DFT results

HfCl4 adsorbed on a full inhibitor layer of butylphosphonic acid (bound by BuPO3H2 → PC4H10O3* + H*; 2.8 per nm²), less one molecule per cell, on wz-CoO(0001) with 5.7 bridging OH nm⁻², as a model of the native oxide on cobalt (1.40 nm² supercell, gas pressure 10 Pa) was studied in transition-state theory on r2SCAN+rVV10 (remark: not checked against measurements; with estimated vibrations), where its log10 of the equilibrium fractional coverage by the intact molecule at 250 °C, ignoring reactions equals 0.0.
MoO2Cl2 adsorbed on a full inhibitor layer of pinacolborane (bound by HBpin → BC6H12O2* + ½ H2; 2.6 per nm²), less one molecule per cell, on bare Mo(110) (1.54 nm² cell, gas at 10 Pa) was studied in transition-state theory on rev-vdW-DF2//r2SCAN+rVV10 (remark: not checked against measurements; with estimated vibrations), where its log10 of the equilibrium fractional coverage by the intact molecule at 400 °C, ignoring reactions equals 0.0.
Within transition-state theory on r2SCAN+rVV10, triisobutylaluminium adsorbed on a full inhibitor layer of (dimethylamino)trimethylsilane (bound by SiMe3(NMe2) → SiC5H14N* + ½ H2; 1.9 per nm²), less one molecule per cell, on clean Ru(0001) (1.57 nm² supercell, gas pressure 10 Pa) (remark: not checked against measurements; with estimated vibrations) is found to have a log10 of the equilibrium fractional coverage by the intact molecule at 250 °C, ignoring reactions of 0.0.
Within transition-state theory on ωB97M-V//r2SCAN+rVV10, Mo(CO)6 adsorbed on a full inhibitor layer of trimethoxy(phenyl)silane (bound by SiPh(OMe)3 + H* → SiC8H11O2* + CH4O; 1.8 per nm²), less one molecule per cell, on a-Al2O3 (7.2 OH/nm²) (1.11 nm² supercell, gas pressure 10 Pa) (remark: not checked against measurements; one patch of a glass that a learned potential made; the slab has a lower form; with estimated vibrations) is found to have a log10 of the equilibrium fractional coverage by the intact molecule at 250 °C, ignoring reactions of -5.4.
Within transition-state theory on HSE06-D3(BJ)//r2SCAN+rVV10, tris(dimethylamino)silane adsorbed on a full inhibitor layer of (dimethylamino)trimethylsilane (bound by SiMe3(NMe2) + H* → SiC3H9* + C2H7N; 0.7 per nm²) on methylated amorphous SiO2 (a model of SiOCH), with 2.8 Si-CH3 and 1.4 OH per nm² (1.45 nm² cell, gas at 10 Pa) (remark: not checked against measurements; one patch of a glass that a learned potential made; the slab may have a lower form; with estimated vibrations) is found to have a log10 of the equilibrium fractional coverage by the intact molecule at 250 °C, ignoring reactions of -7.1.
Dicarbonyl(methylcyclopentadienyl)(nitrosyl)molybdenum adsorbed on a full inhibitor layer of aniline (bound by aniline → C6H6N* + ½ H2; 2.7 per nm²), less one molecule per cell, on clean W(110) (1.48 nm² supercell, gas pressure 10 Pa) was studied in transition-state theory on rev-vdW-DF2//r2SCAN+rVV10 (remark: not checked against measurements; with estimated vibrations), where its log10 of the equilibrium fractional coverage by the intact molecule at 250 °C, ignoring reactions equals -9.0.
Tetrakis(dimethylamido)hafnium adsorbed on a full inhibitor layer of aniline (bound by aniline + OH* → C6H6N* + H2O; 3.3 per nm²) on hydroxylated hexagonal La2O3(0001) (10.0 OH/nm²) (1.20 nm² supercell, gas pressure 10 Pa) was studied in transition-state theory on HSE06-D3(BJ)//r2SCAN+rVV10 (remark: not checked against measurements; the slab has a lower form; the surface has many forms, and lower ones may exist; with estimated vibrations), where its log10 of the equilibrium fractional coverage by the intact molecule at 250 °C, ignoring reactions equals -7.9.
Within transition-state theory on optB88-vdW//r2SCAN+rVV10, tris(dimethylamino)silane adsorbed on a full inhibitor layer of butanethiol (bound by BuSH → C4H9S* + ½ H2; 6.1 per nm²), less one molecule per cell, on clean Cu(111) (1.48 nm² supercell, gas pressure 10 Pa) (remark: not checked against measurements; with estimated vibrations) is found to have a log10 of the equilibrium fractional coverage by the intact molecule at 250 °C, ignoring reactions of -8.2.
Within transition-state theory on optB88-vdW//r2SCAN+rVV10, bis(acetylacetonato)dioxomolybdenum adsorbed on Si(100)-2×1:H, with a single H on every dimer atom (2.36 nm² supercell, gas pressure 10 Pa) (remark: not checked against measurements) is found to have a log10 of the equilibrium fractional coverage by the intact molecule at 250 °C, ignoring reactions of -5.0.
MoCl5 adsorbed on a full inhibitor layer of pyridine (bound by pyridine → C5H4N* + ½ H2; 4.2 per nm²) on clean Pt(111) (1.67 nm² supercell, gas pressure 10 Pa) was studied in transition-state theory on r2SCAN+rVV10 (remark: not checked against measurements; each molecule is taken to wait as the bound ion; the adsorbed precursor is ionized, so this holds only at about one per cell; with estimated vibrations), where its log10 of the equilibrium fractional coverage by the intact molecule at 400 °C, ignoring reactions equals 0.0.
Tetrakis(dimethylamido)hafnium adsorbed on F-terminated TiN(111) (a full F monolayer on the sites of the next N layer) (0.93 nm² supercell, gas pressure 10 Pa) was studied in transition-state theory on optB88-vdW//r2SCAN+rVV10 (remark: not checked against measurements), where its log10 of the equilibrium fractional coverage by the intact molecule at 250 °C, ignoring reactions equals -7.8.
Tetrakis(dimethylamido)hafnium adsorbed on a full inhibitor layer of (dimethylamino)trimethylsilane (bound by SiMe3(NMe2) → SiC5H14N* + H*; 2.7 per nm²) on CoSi2(111) terminating in a Si-Co-Si sandwich layer, without adsorbates (1.10 nm² supercell, gas pressure 10 Pa) was studied in transition-state theory on r2SCAN+rVV10 (remark: not checked against measurements; with estimated vibrations), where its log10 of the equilibrium fractional coverage by the intact molecule at 250 °C, ignoring reactions equals -8.9.
Bis(cyclopentadienyl)cobalt adsorbed on a full inhibitor layer of acetic acid (bound by AcOH → C2H3O2* + ½ H2; 6.8 per nm²), less one molecule per cell, on clean Co(0001) (1.47 nm² supercell, gas pressure 10 Pa) was studied in transition-state theory on r2SCAN+rVV10 (remark: not checked against measurements; its electronic state is in doubt; the inhibitors move aside, over an unknown barrier; with estimated vibrations), where its log10 of the equilibrium fractional coverage by the intact molecule at 250 °C, ignoring reactions equals -8.3.
Within transition-state theory on ωB97M-V//r2SCAN+rVV10, H2O adsorbed on a full inhibitor layer of iodoethane (bound by EtI → C2H5* + I*; 1.7 per nm²) on amorphous HfO2 with 6.7 OH per nm² (1.19 nm² cell, gas at 10 Pa) (remark: r2SCAN+rVV10 missed its lab check on layers' densities and losses; one patch of a glass that a learned potential made) is found to have a log10 of the equilibrium fractional coverage by the intact molecule at 250 °C, ignoring reactions of -4.6.
H2 adsorbed on β-Si3N4(0001) with 6.0 OH and 6.0 NH per nm², carrying the product of O-H* + Ru(cymene)(chd) → O-Ru(cymene)(chd·H)* (1.50 nm² supercell, gas pressure 10 Pa) was studied in transition-state theory on HSE06-D3(BJ)//r2SCAN+rVV10 (remark: not checked against measurements; the slab has a lower form), where its log10 of the equilibrium fractional coverage by the intact molecule at 250 °C, ignoring reactions equals -7.8.
Within transition-state theory on HSE06-D3(BJ)//r2SCAN+rVV10, bis(ethylcyclopentadienyl)ruthenium adsorbed on a full inhibitor layer of (dimethylamino)trimethylsilane (bound by SiMe3(NMe2) + H* → SiC3H9* + C2H7N; 3.3 per nm²) on Si0.5Ge0.5(100) carrying OH on the Si and H on the Ge of each dimer, alternately on either side of the row (1.22 nm² supercell, gas pressure 10 Pa) (remark: not checked against measurements; one random arrangement of the alloy; with estimated vibrations) is found to have a log10 of the equilibrium fractional coverage by the intact molecule at 250 °C, ignoring reactions of -9.6.
Within transition-state theory on r2SCAN+rVV10, H2 adsorbed on amorphous WO3 with 4.1 OH per nm² (a model of tungsten's native oxide), carrying the product of Ru(PhEt)(Et-chd) → Ru(PhEt)* + Et-chd (1.46 nm² supercell, gas pressure 10 Pa) (remark: not checked against measurements; one patch of a glass that a learned potential made; the precursor's own reaction is doubtful) is found to have a log10 of the equilibrium fractional coverage by the intact molecule at 250 °C, ignoring reactions of -7.8.
Within transition-state theory on optB88-vdW//r2SCAN+rVV10, MoF6 adsorbed on bare NiAl(110) (0.92 nm² cell, gas at 10 Pa) (remark: not checked against measurements; the adsorbed molecule has a nearly broken bond) is found to have a log10 of the equilibrium fractional coverage by the intact molecule at 250 °C, ignoring reactions of 0.0.
MoCl5 adsorbed on a full inhibitor layer of aniline (bound by aniline + OH* → C6H6N* + H2O; 4.9 per nm²) on ZnO(0001) (wurtzite, hydroxylated, bridging OH 5.6/nm²) (1.44 nm² supercell, gas pressure 10 Pa) was studied in transition-state theory on rev-vdW-DF2//r2SCAN+rVV10 (remark: not checked against measurements; the adsorbed precursor is ionized, so this holds only at about one per cell; the polar slab has an unscreened field; with estimated vibrations), where its log10 of the equilibrium fractional coverage by the intact molecule at 400 °C, ignoring reactions equals -7.6.
Within transition-state theory on optB88-vdW//r2SCAN+rVV10, (1,3-cyclohexadiene)(p-cymene)ruthenium adsorbed on amorphous MoO3 with 4.1 OH per nm² (a model of molybdenum's native oxide) (1.46 nm² cell, gas at 10 Pa) (remark: not checked against measurements; one patch of a glass that a learned potential made) is found to have a log10 of the equilibrium fractional coverage by the intact molecule at 250 °C, ignoring reactions of 0.0.